Formula, Space group, System, Theory, Remark, Result
CsRbCd2SbBi, Pma2, 2 + 2 superlattice, OFR2, doubtful: it includes the strain energy of another functional's geometry, formation energy per atom -0.42 eV/atom
tetragonal CrNi4, I4/m, -, r2SCAN meta-GGA, -, theoretical band gap Eg 0.00 eV